Compound  Space group  Method  Magnetic moment per atom [μB/atom]
Mo$_{19}$Si$_{5}$  Pmmm  DFT (r2SCAN)  0.00
Nb$_{6}$C$_{5}$N  C2/m  DFT (r2SCAN)  0.00